Computed values

Compound	System	Functional	Remark	Result
OH-terminated amorphous SiO2 (4.1 OH nm⁻²)	reaction O-H* + WCl5 → O-WCl4* + HCl at a full inhibitor layer of bis(dimethylamino)dimethylsilane (bound by SiMe2(NMe2)2 + H* → SiC4H12N* + C2H7N; 2.1 per nm²), surface cell area 1.45 nm², p = 10 Pa	transition-state theory on optB88-vdW//r2SCAN+rVV10	not checked against measurements; an unconfirmed saddle; one patch of a glass that a learned potential made; the slab has a lower form; with estimated vibrations	Arrhenius parameter Ea for the rate constant from the adsorbed state at 400 °C 1.05 eV; log10 of the first-order rate constant for reaction of the adsorbed species, in s⁻¹, at 400 °C 5.4; base-10 logarithm of the reverse rate coefficient in s⁻¹ at 400 °C 11.7; log10 of the reaction probability per impingement at T = 400 °C -4.2
(0001) surface of β-Si3N4 with 6.0 OH and 6.0 NH groups per square nanometre	reaction O-H* + HfCp2Cl2 → O-Hf(C5H5)2Cl* + HCl (HfCp2Cl2 = dichlorobis(cyclopentadienyl)hafnium), surface cell area 1.50 nm², p = 10 Pa	transition-state theory on optB88-vdW//r2SCAN+rVV10	r2SCAN+rVV10 missed its lab check on sticking probabilities; the saddle may be that of another motion; the slab has a lower form	Arrhenius parameter Ea for the rate constant from the adsorbed state at 250 °C 0.72 eV; log10 of the first-order rate constant for reaction of the adsorbed species, in s⁻¹, at 250 °C 5.9; base-10 logarithm of the reverse rate coefficient in s⁻¹ at 250 °C 9.4; log10 of the reaction probability per impingement at T = 250 °C -4.3